[r2SCAN meta-GGA] Hf2CuZnGe2 (#131): net magnetic moment = 0.0 μB per atom
[r2SCAN meta-GGA] Ta2Co3Al (#166): shear modulus = 104 GPa, Young's modulus = 266 GPa
[HSE06 hybrid DFT] Y4Bi2ScInS12 (#15): calculated least direct gap = 2.02 eV, density = 4.34 g/cm³
[r2SCAN+rVV10] (001) ThRu2Si2 surface (#139): surface energy = 1.9 J/m²
[r2SCAN+rVV10] (0001) FrLuO2 surface (#166): surface energy = 0.3 J/m²
[r2SCAN meta-GGA] (110) ZnAu2GeO4 surface (#122): ionization potential = 6.1 eV
[r2SCAN meta-GGA] WCoBe (Imma), interstitial H: binding energy of one added H atom = -0.48 eV, volume that one added H atom takes up = 2.9 Å³, change of the cell's net moment with one H atom added = -0.56 μB
[r2SCAN meta-GGA] AgAu6Sc7O14 (#148): net magnetic moment = 0.0 μB per atom
[r2SCAN meta-GGA] Ba24In16P31Cl (#1): density = 4.62 g/cm³, energy above competing phases = 18 meV/atom, cohesive energy = 3.73 eV/atom
[r2SCAN meta-GGA] (10-11) YPtAs surface (#187): surface energy = 1.0 J/m²
[r2SCAN+rVV10] HgZn6O7 (#173): bulk modulus = 144 GPa
[r2SCAN meta-GGA] (01-12) NiCuAs2 surface (#164), without spin polarization: work function = 4.9 eV
[r2SCAN meta-GGA] Ti3Se2S2 (#12): shear modulus = 47 GPa, Young's modulus = 115 GPa
[r2SCAN meta-GGA] Ta2IrPtGaGe (R3m), (11-20) surface: surface energy = 2.6 J/m²
[HSE06 hybrid DFT] BaSmAlO4 (#19) (remark: 4f levels left out): calculated least direct gap = 5.83 eV
[r2SCAN meta-GGA] LiDyO2 (#14): bulk modulus = 116 GPa
[r2SCAN meta-GGA] Fe2SbTe3 (#4): shear modulus = 35 GPa, Young's modulus = 78 GPa
[HSE06 hybrid DFT] anti-Ruddlesden-Popper Sr4P2O (I4/mmm): calculated least direct gap = 1.98 eV, calculated band gap with spin-orbit coupling = 1.89 eV
[r2SCAN meta-GGA] ScZr4N4 (#87), neutral vacancy on the N sublattice (V_N): change of the net moment by a vacancy = 0.00 μB
[HSE06+D3] ZnGa2S4 (Pnma): formation energy = -0.8 eV per atom
[HSE06 hybrid DFT] ZnTi2O4F2 (C2): calculated band gap = 4.6 eV
[DFT (PBEsol)] (110) LiPt2Be surface (#225): work function = 4.3 eV
[r2SCAN+rVV10] NaCaSb (P-62m): formation energy = -1.0 eV per atom
[r2SCAN meta-GGA] RhCu12Ga3 (#25): shear modulus = 51 GPa, Young's modulus = 138 GPa